DFT results

formula & system & theory & remark & common logarithm of the reaction probability per surface collision from the gas phase at 300 °C, layer blocking not included \\
\hline
reaction Ru(cymene)(chd)* → Ru(cyclo[C(CH(CH2)(CH3))CHCHC(CH3)CHCH])(chd)* + H* on Ru(10-15) precovered with 11.8 H per nm² & 1.69 nm² cell, chd: 1,3-cyclohexadiene, cymene: p-cymene & harmonic transition-state theory on optB88-vdW//rev-vdW-DF2 & the same calculation in rev-vdW-DF2 missed its lab check on clean surfaces' barriers; the barrier may be far too high, as the path may not begin at the reactant's lowest pose; may be too fast, as any rise to the separated fragments isn't counted & 0.0 \\
loss of one H atom from adsorbed H$_2$O to the Mo(110) surface, leaving OH* and H*, at a C$_6$H$_6$ precoverage of 1.7 per nm² & cell cross-section 1.75 nm^2 & harmonic transition-state theory on optB88-vdW//rev-vdW-DF2 & the same calculation in rev-vdW-DF2 missed its lab check on clean surfaces' barriers; any barrier to entering the layer is left out & -0.2 \\
the reaction Ir(CH2CHCH2)3* → Ir(CH2CHCH2)2* + CH2CHCH2* on Ir(111) precovered with 1.9 CH2CHCH2 per nm² & 1.61 nm² cell & harmonic transition-state theory on r2SCAN+rVV10//rev-vdW-DF2 & the same calculation in rev-vdW-DF2 missed its lab check on clean surfaces' barriers; any barrier to entering the layer is left out; may be too fast, as any rise to the separated fragments isn't counted & 0.0 \\